Simulation summary

When As₄S₃O (P1) (-3% (001) biaxial strain) is calculated with LDA, the ΔE vs. the undeformed cell is 12.68 meV/atom and the mean biaxial stress (tension positive) is -3.556 GPa. We ran PBEsol on TaRu₅Si₄ (P4/mmm) (-0.75% (110) biaxial strain) (remark: doubtful) and found that its ΔE vs. the undeformed cell is 1.965 meV/atom. When Ca2LaNbO6 (R3) (+2% biaxial strain in the (0001) plane) is calculated with PBEsol, the ΔE vs. the undeformed cell is 8.461 meV/atom and the mean biaxial stress (tension positive) is 4.730 GPa. When ordered Mg₀.₂₅Zn₀.₂₅Cd₀.₅Te (Cm) (-1.5% (010) biaxial strain) is calculated with PET-MAD-S 1.6 (machine-learned potential), the ΔE vs. the undeformed cell is 3.059 meV/atom and the mean biaxial stress (tension positive) is -0.996 GPa. We ran SCAN+rVV10 on cinnabar (mercuric sulfide) (ε_[0001] = +1.5%, uniaxial) and found that its ΔE vs. the undeformed cell is 0.666 meV/atom and its uniaxial stress σ (positive in tension) is 0.610 GPa. When Ba4SeTe3 (Pmmm) (-2.4% biaxial strain in the (001) plane, other dimensions held) is calculated with SevenNet-l3i5 (machine-learned potential), the ΔE vs. the undeformed cell is 9.737 meV/atom and the mean biaxial stress (tension positive) is -1.669 GPa. When CoPt2Ni (P2/m) (+2.4% biaxial strain in the (001) plane, other dimensions held) is calculated with EAM (force field), the ΔE vs. the undeformed cell is 22.02 meV/atom and the mean biaxial stress (tension positive) is 11.00 GPa. We ran rVV10 on GeAs2Te4 (R-3m) (+2.4% biaxial strain in the (0001) plane, other dimensions held) and found that its ΔE vs. the undeformed cell is 10.84 meV/atom and its mean biaxial stress (tension positive) is 2.340 GPa. We ran PET-MAD-S 1.6 (machine-learned potential) on ordered Mg₀.₇₅Zn₀.₂₅O (P3m1) (uniaxially strained by +2% along [0001], zero transverse strain) and found that its ΔE vs. the undeformed cell is 3.189 meV/atom and its uniaxial stress σ (positive in tension) is 4.238 GPa. We ran SevenNet-l3i5 (machine-learned potential) on BaSrBi₂S₅ (Cm) (+3.6% shear deformation between [100] and [010]) and found that its ΔE vs. the undeformed cell is 2.518 meV/atom and its τ_shear is 0.746 GPa. When TaNbCuAl₃ (R3m) (ε_[1-100] = -1%, uniaxial) is calculated with r²SCAN, the ΔE vs. the undeformed cell is 1.456 meV/atom and the uniaxial stress σ (positive in tension) is -3.131 GPa. We ran PBEsol on K₄IBrCl₂F₄ (Amm2) (-3% (001) biaxial strain) and found that its ΔE vs. the undeformed cell is 3.788 meV/atom and its mean biaxial stress (tension positive) is -0.767 GPa. When Cd2SSe (P-4m2) (+4.5% biaxial strain in the (110) plane) is calculated with PET-OMAD-S (machine-learned potential), the ΔE vs. the undeformed cell is 13.52 meV/atom and the mean biaxial stress (tension positive) is 1.850 GPa. When RbInO₂ (R-3m) (uniaxially strained by +3% along [0001], zero transverse strain) is calculated with BEEF-vdW, the ΔE vs. the undeformed cell is 6.203 meV/atom and the uniaxial stress σ (positive in tension) is 4.214 GPa. When HfPtPdCu (I-4m2) (+1.6% biaxial strain in the (001) plane) is calculated with PBEsol (remark: doubtful), the ΔE vs. the undeformed cell is 6.322 meV/atom. We ran PBEsol on NaBi₂TaO₆ (R3) (-3% (10-10) biaxial strain) and found that its ΔE vs. the undeformed cell is 7.270 meV/atom and its mean biaxial stress (tension positive) is -2.828 GPa. When GaAlN2 (Pmmn) (-1% biaxial strain in the (100) plane) is calculated with vdW-DF-C09, the ΔE vs. the undeformed cell is 3.394 meV/atom and the mean biaxial stress (tension positive) is -6.091 GPa. We ran vdW-DF-C09 on rubidium hexafluorotantalate (Fm-3m) (uniaxially strained by +3% along [111], zero transverse strain) and found that its ΔE vs. the undeformed cell is 1.327 meV/atom and its uniaxial stress σ (positive in tension) is 0.589 GPa. We ran PET-OMat-S (machine-learned potential) on Co₂AlSi₂ (P-3m1) (+3% (0001) biaxial strain) and found that its ΔE vs. the undeformed cell is 20.60 meV/atom and its mean biaxial stress (tension positive) is 8.242 GPa. We ran r²SCAN on NbAsP (C2/m) (+3.6% shear deformation between [001] and [010]) and found that its ΔE vs. the undeformed cell is 7.394 meV/atom and its τ_shear is 3.832 GPa. When ordered Cd₀.₅Zn₀.₅S (P3m1) (-1% (0001) biaxial strain) is calculated with Stillinger-Weber (force field), the ΔE vs. the undeformed cell is 2.163 meV/atom and the mean biaxial stress (tension positive) is -1.564 GPa. We ran rev-vdW-DF2 on CdI2-type nickel dioxide (ε_[1-100] = -0.75%, uniaxial) and found that its ΔE vs. the undeformed cell is 0.561 meV/atom and its uniaxial stress σ (positive in tension) is -2.301 GPa. When BaAgAuF6 (C2) (+2.25% shear strain between [001] and [010]) is calculated with vdW-DF3-opt1, the ΔE vs. the undeformed cell is 0.040 meV/atom and the τ_shear is 0.044 GPa. When ordered Ga₀.₇₅Al₀.₂₅As₀.₇₅Sb₀.₂₅ (R3m) (+2.4% shear deformation between [0001] and [1-100]) is calculated with GAM, the ΔE vs. the undeformed cell is 1.532 meV/atom and the τ_shear is 0.786 GPa. When ordered In₀.₆Al₀.₄As₀.₆Sb₀.₄ (R3m) (+1.5% (10-10) biaxial strain) is calculated with PBEsol, the ΔE vs. the undeformed cell is 3.645 meV/atom and the mean biaxial stress (tension positive) is 1.421 GPa. We ran PBEsol on LaAlTe2 (Pm) (-3.6% uniaxial strain along [001]) and found that its ΔE vs. the undeformed cell is 12.07 meV/atom and its uniaxial stress σ (positive in tension) is -3.872 GPa. We ran CHGNet 0.3.0 (machine-learned potential) on FeB-type TiSi (Pnma) (+3.38% shear strain between [100] and [010]) and found that its ΔE vs. the undeformed cell is 3.204 meV/atom and its τ_shear is 2.203 GPa. When Bi₂GeO₅ (Cmc2₁) (+1% (001) biaxial strain) is calculated with PET-MAD-S 1.6 (machine-learned potential), the ΔE vs. the undeformed cell is 1.503 meV/atom and the mean biaxial stress (tension positive) is 1.609 GPa. We ran rigid-ion Morse (force field) on Ruddlesden-Popper Ba2SnO4 (I4/mmm) (+1% uniaxial strain along [001]) and found that its ΔE vs. the undeformed cell is 0.787 meV/atom and its uniaxial stress σ (positive in tension) is 1.507 GPa. We ran PBEsol on B2AsSb (R3m) (+1.5% uniaxial strain along [1-100]) and found that its ΔE vs. the undeformed cell is 2.589 meV/atom and its uniaxial stress σ (positive in tension) is 3.516 GPa. When orthorhombic tridymite (silicon dioxide) (C222₁) (-0.5% (001) biaxial strain) is calculated with non-SCC DFTB (tight binding), the ΔE vs. the undeformed cell is 0.158 meV/atom and the mean biaxial stress (tension positive) is -0.357 GPa. We ran Stillinger-Weber (force field) on BC8 silicon (-2.4% (001) biaxial strain) and found that its ΔE vs. the undeformed cell is 5.741 meV/atom and its mean biaxial stress (tension positive) is -2.180 GPa.